formula  symmetry  system  method  result
monoclinic RuCoNi  C2/m  -  GGA-PBEsol  E_f 0.13 eV per atom
tetragonal Nb4WMo5(110) surface  P4/mmm  slab thickness = 4.5 Å  HSE06 hybrid DFT  computed energy gap 0.00 eV
GeSi15  Amm2  neutral Si interstitial, 32-atom cell, Si-rich  r2SCAN meta-GGA  defect formation energy 4.28 eV
monoclinic HfSSe  C2/m  2D slab, 2 layers thick  DFT-LDA  E_vac − E_VBM 5.99 eV
monoclinic In3GaAl2P6  Cm  neutral P vacancy (site 5 of 6), relative to the pure elements, supercell of 36 atoms  GGA-PBEsol  defect formation energy 2.62 eV
rhombohedral Ba6Sr8Ca  R-3  -  PET-OMAD-S (machine-learned potential)  bulk elastic modulus 10 GPa
FeCo5Ni2  I4/mmm  (100) surface, 3.5 Å film  GGA-PBEsol  total magnetic moment per atom 1.66 μ_B/atom
monoclinic Ti5Pt4NiGe5  Cm  neutral Ti vacancy (site 1 of 5), 45-atom simulation cell  r2SCAN meta-GGA  mean radial shift ⟨Δr⟩ of the defect's first neighbours (negative if inward) -0.055 angstrom; maximum host-atom displacement Δr_max 0.064 angstrom